First-principles data

[r²SCAN+rVV10] amorphous SiO2 with 4.1 OH/nm², band of the rock of CH3 bonded to N (mixed with the antisymmetric deformation of CH3 bonded to N; the highest in wavenumber of 4 such; one mode per cell) at the reacting site after the step O-H* + O-Hf(C5H5)(NMe2)2* → (O)2Hf(C5H5)(NMe2)* + HNMe2 (earlier: HfCp(NMe2)3 binds at O-H and loses NMe2 as HNMe2), 1.5 nm² cell (remark: one small patch, and a learned potential made the glass; the product may have lower forms): contrib. of named motion to band = 72 %
[r²SCAN+rVV10] (2×1)-reconstructed Si(100) surface with each dimer capped by one OH and one H and all OH on the same side of the row, band of the wag of CH2 bonded to C and N (mixed with the umbrella of CH3 bonded to C; 3 modes per cell) at the reacting site after the step O-H* + Hf(NEtMe)4 → O-Hf(NEtMe)3* + HNEtMe, 1.2 nm² cell (remark: the product may have lower forms): contrib. of named motion to band = 57 %